Q: What does ωB97X-D3(BJ) give for gaseous Y(NHMe)3 (name: tris(methylamido)yttrium)?
A: The vibrational zero-point energy is 4.331 eV.

Q: What does rev-vdW-DF2 give for Al(CH3CH(CH2)CH3)3 adsorbed on Al-terminated θ-CuAl2(001) precovered with 1.1 iPr-amd per nm² (1.83 nm² cell, iPr-amd: N,N'-diisopropylacetamidinate) (remark: an adsorbed state may be short-lived)?
A: The q_ads (Bader) is -0.22 e, the adsorption-induced work function change is 0.36 eV and the maximum harmonic vibrational wavenumber of the adsorbate is 3022 cm-1.

Q: What does r2SCAN+rVV10 give for an O vacancy close to the SiO2/Al0.25Ga0.75N interface for the two polar orientations of Al0.25Ga0.75N (1.1 Å into the amorphous SiO2 from interface 2, the N face, (000-1), of Al0.25Ga0.75N against SiO2, total charge 0, reaction: Si-Si + a free H atom → Si• + H-Si, or a bridge of H) (remark: one path at one site in one model; not checked against measurements)?
A: The energy of the initial state relative to the neutral site alone and an isolated H atom is -0.12 eV, the TS energy vs. the neutral site alone plus a free H atom is 0.28 eV and the final-state energy relative to the neutral site and a free H atom is -1.33 eV.

Task: estimate the PBE0-D3(BJ) on r2SCAN+rVV10 geometries result for the reaction Zn-O + H2O → Zn-OH + H-O of one molecule with one Zn-O bond in vitreous ZnSnO3 (at one 1.98 Å bond picked for a low product, with the attacked Zn bonded to 5 O, and the leaving O to 2 Zn and 2 Sn at angles of 94°, 102° and 108° to the bond) (remark: barely checked against measurements; a learned potential made the glass; other bonds change too; probably about 0.2 eV too low, to judge by coupled cluster on molecules; the search is unsure in glasses with a metal; the attacked bond doesn't fully break).
Answer: saddle-point energy (isolated molecule + pristine glass taken as zero) 1.37 eV